CsTlCu2BrCl3 (P1, no. 1) by DFT-PBEsol → heat of formation -0.9 eV atom⁻¹